First-principles data

GaCuSeS (Cc); r2SCAN meta-GGA; speed of sound (shear waves, polycrystal) 2.660 km/s; θ_D from the mean sound velocity 325.1 K
Zr₂HfTi (P4/mmm); r2SCAN meta-GGA; density of states within about 0.2 eV of the Fermi energy 1.528 states/eV per atom; average v_F 3.715 10⁵ m/s; directionally averaged bare plasma frequency 5.751 eV; ω_p (basal plane) 5.775 eV; intraband plasma frequency ω_p (E ∥ c) 5.703 eV; (ρλ)_avg over directions 6.508 10⁻¹⁶ Ω m²
Fe6ZnSi (P4/mmm); PBEsol+DMFT; largest long-lived d-shell local moment in the paramagnetic state 2.252 μB; largest instantaneous d-shell moment m_inst 2.554 μB
Ni₁₀AuAg (C2/m); PBEsol+SOC; density of states within about 0.4 eV of the Fermi energy 1.534 states/eV per atom; highest spin moment of any atom 0.557 μB; magnitude of the largest atomic orbital magnetic moment 0.048 μB
HfAgCuIn (F-43m); r2SCAN meta-GGA (remark: doubtful: two programs disagree under PBEsol); bulk resistivity at room temperature 16.1 μΩ·cm
CsRbLi2Te2 (P4mm); PET-OMat-S (machine-learned potential); volume 34.7 Å3/atom
HgMnCl₂ (C2/m), biaxial ε_∥ = +2.4%, (010) plane; DFT-LDA; total magnetic moment per atom 0.00 Bohr magnetons per atom
Tl₂MgCaI₆ (Pm); r2SCAN+rVV10; volume 38.9 Å3/atom
BiSI (P2₁/m); HSE06+D3; lowest zone-center optical phonon frequency (negative if imaginary) 41.56 cm⁻¹
Ga₂In₃P₃As₂ (Imm2), biaxial ε_∥ = -1%, (001) plane; MACE-MPA-0+D3(BJ) (machine-learned potential); volume 24.5 Å3/atom
Pb2Ge2STe3 (R3m); GGA-PBEsol (remark: without LO-TO splitting); ω_max(Γ) 194 cm⁻¹
AsTe2 (C2/m), +1.5% shear strain between [001] and [010]; PBEsol+D3(BJ); calculated E_g 0.00 eV